A (010) slab of HgZn$_{2}$SSe$_{2}$ [Cm] (t$_{film}$ = 8.0 Å) was studied in HSE06, where its calculated smallest direct gap equals 2.329 eV.
A sheet of ScSe$_{2}$ [P$\bar{1}$] (1L nanosheet) was studied in r²SCAN+D3(BJ), where its calculated smallest direct gap equals 2.241 eV.
A (101) slab of BaInAlTe$_{4}$ [P4/nbm] (t$_{film}$ = 8.1 Å) was studied in HISS+SOC, where its calculated smallest direct gap equals 2.163 eV.
Within HISS, a (10$\bar{1}$0) slab of In$_{3}$SbTe$_{2}$ (IST) [P$\bar{3}$m1] (t$_{film}$ = 7.5 Å) is found to have a calculated smallest direct gap of 0.731 eV.
Within GW (G0W0 from r²SCAN), a sheet of rhombohedral tungsten disulfide (1L nanosheet) is found to have a calculated smallest direct gap of 2.881 eV. As measured, bulk WS2 (3R, R3m) has a smallest direct gap of 2.06 eV (77 K, A exciton transition energy, exciton binding not added).
Within HSE06, a (110) slab of Cs$_{3}$IrH$_{6}$ [Fm$\bar{3}$m] (t$_{film}$ = 9.5 Å) is found to have a calculated smallest direct gap of 2.517 eV.
Within HSE06, a (10$\bar{1}$0) slab of MgZrSb$_{2}$ [P$\bar{3}$m1] (t$_{film}$ = 7.1 Å) is found to have a calculated smallest direct gap of 0.679 eV.
A (100) slab of CaInO$_{2}$Cl [C2/m] (t$_{film}$ = 5.4 Å) was studied in HISS, where its calculated smallest direct gap equals 3.550 eV.
Within HSE12, HgZn2Te3 [I-4m2] is found to have a calculated smallest direct gap of 1.521 eV and a hole mass (harmonic mean over directions) of 0.203 m_e.
Within HLE16, a (010) slab of CuAlSSe [Cc] (t$_{film}$ = 7.6 Å) is found to have a calculated smallest direct gap of 2.708 eV.
Within HSE06, RhBiSe [P2$_{1}$3] is found to have a calculated smallest direct gap of 1.016 eV.
Within HISS, a (11$\bar{2}$0) slab of MgPbSnSe$_{3}$ [P3m1] (t$_{film}$ = 4.1 Å) is found to have a calculated smallest direct gap of 2.955 eV.